Computed values

cubic Rb$_2$OsBr$_6$ [Fm$\bar{3}$m, No. 225] / PBEsol / near-Fermi-level density of states (DOS, window half-width ≈ 0.2 eV) 0.551 states/eV per atom / spin polarization near E$_F$ -98.25 % / largest local magnetic moment (spin contribution) 1.161 μ_B
orthorhombic FeNi$_3$B$_2$ [Fmm2, No. 42] / PBE / near-Fermi-level density of states (DOS, window half-width ≈ 0.2 eV) 0.806 states/eV per atom / spin polarization near E$_F$ -28.98 % / largest local magnetic moment (spin contribution) 1.882 μ_B
chromium dioxide (CrO$_2$), (100) thin film, roughly 9 Å in thickness, outermost O sites occupied by Se / PBE / near-Fermi-level density of states (DOS, window half-width ≈ 0.2 eV) 0.412 states/eV per atom / spin polarization near E$_F$ 72.38 % / largest local magnetic moment (spin contribution) 2.430 μ_B
(1 1 0)-oriented tetragonal LaIrP surface [I4$_1$md, No. 109], thickness t = 4.4 Å / PBEsol / near-Fermi-level density of states (DOS, window half-width ≈ 0.2 eV) 0.571 states/eV per atom
(1 1 0)-oriented cubic TaW$_3$ surface [Fm$\bar{3}$m, No. 225], thickness t = 6.7 Å / PBE / near-Fermi-level density of states (DOS, window half-width ≈ 0.2 eV) 0.992 states/eV per atom
(1 0 0)-oriented tetragonal YFeNiSi$_2$ surface [I$\bar{4}$m2, No. 119], thickness t = 5.8 Å / RPBE (remark: doubtful) / near-Fermi-level density of states (DOS, window half-width ≈ 0.2 eV) 0.851 states/eV per atom
(0001)-oriented hexagonal Mn$_3$Ir surface [P6$_3$/mmc, No. 194], thickness t = 4.0 Å / PBE (remark: doubtful) / near-Fermi-level density of states (DOS, window half-width ≈ 0.2 eV) 1.156 states/eV per atom
(1 0 0)-oriented tetragonal Al$_3$Sn surface [I4/mmm, No. 139], thickness t = 8.5 Å / PBE / near-Fermi-level density of states (DOS, window half-width ≈ 0.2 eV) 0.502 states/eV per atom
hcp Ru [P63/mmc], (0001) surface, 12.9 Å film / r²SCAN+rVV10 / near-Fermi-level density of states (DOS, window half-width ≈ 0.2 eV) 0.950 states/eV per atom
(10$\bar{1}$0)-oriented trigonal Pd$_3$PtTe$_4$ surface [P$\bar{3}$m1, No. 164], thickness t = 3.6 Å / r2SCAN (remark: doubtful) / near-Fermi-level density of states (DOS, window half-width ≈ 0.2 eV) 0.417 states/eV per atom
(11$\bar{2}$0)-oriented L1₁-ordered PtCu surface, thickness t = 6.8 Å / PBE / near-Fermi-level density of states (DOS, window half-width ≈ 0.2 eV) 0.725 states/eV per atom
(0 1 0)-oriented MoPt2-type VPt$_2$ surface, thickness t = 7.6 Å / r2SCAN / near-Fermi-level density of states (DOS, window half-width ≈ 0.2 eV) 1.045 states/eV per atom
(1 0 0)-oriented orthorhombic osmium diboride surface [Pmmn, No. 59], thickness t = 4.3 Å / PBE / near-Fermi-level density of states (DOS, window half-width ≈ 0.2 eV) 0.402 states/eV per atom
tetragonal CoNi$_2$Cu$_2$ [I4/mmm, No. 139] / PBEsol / near-Fermi-level density of states (DOS, window half-width ≈ 0.2 eV) 1.331 states/eV per atom / spin polarization near E$_F$ -67.14 % / largest local magnetic moment (spin contribution) 1.642 μ_B
(11$\bar{2}$0)-oriented hexagonal Ti$_2$OS$_2$ surface [P$\bar{6}$m2, No. 187], thickness t = 10.0 Å / PBEsol / near-Fermi-level density of states (DOS, window half-width ≈ 0.2 eV) 0.320 states/eV per atom
(0 1 0)-oriented orthorhombic TiPtSi$_2$ surface [Pmn2$_1$, No. 31], thickness t = 11.2 Å / revPBE / near-Fermi-level density of states (DOS, window half-width ≈ 0.2 eV) 0.742 states/eV per atom
HfNbC$_2$, (11$\bar{2}$0) thin film, thickness ≈ 8 Å, indexed as {110} in the underlying cubic cell / PBEsol / near-Fermi-level density of states (DOS, window half-width ≈ 0.2 eV) 0.285 states/eV per atom
PtPb, (10$\bar{1}$0) thin film, roughly 11 Å in thickness, outermost Pb sites occupied by Sn / PBE (remark: doubtful: the k-mesh, or the interpolation on it, may be too coarse) / near-Fermi-level density of states (DOS, window half-width ≈ 0.2 eV) 0.552 states/eV per atom
trigonal NbBiCl [P3m1, No. 156] / rev-vdW-DF2 / near-Fermi-level density of states (DOS, window half-width ≈ 0.2 eV) 0.598 states/eV per atom / average Fermi velocity 4.109 10⁵ m/s
orthorhombic Nb$_2$CN [Imm2, No. 44] / r2SCAN / near-Fermi-level density of states (DOS, window half-width ≈ 0.2 eV) 0.501 states/eV per atom / average Fermi velocity 3.535 10⁵ m/s
orthorhombic Hf$_2$Ti$_2$NbN$_5$ [Imm2, No. 44] / PBE / near-Fermi-level density of states (DOS, window half-width ≈ 0.2 eV) 0.424 states/eV per atom
CuSi2P3 [P3m1] / RPBE+D3 / near-Fermi-level density of states (DOS, window half-width ≈ 0.2 eV) 0.347 states/eV per atom
(1 0 0)-oriented monoclinic Ca$_6$AuMg surface [C2/m, No. 12], thickness t = 11.8 Å / PBEsol / near-Fermi-level density of states (DOS, window half-width ≈ 0.2 eV) 1.023 states/eV per atom
(1 1 0)-oriented Heusler MnAu$_2$Al surface, thickness t = 4.5 Å / LDA / near-Fermi-level density of states (DOS, window half-width ≈ 0.2 eV) 0.516 states/eV per atom / spin polarization near E$_F$ -17.97 % / largest local magnetic moment (spin contribution) 4.207 μ_B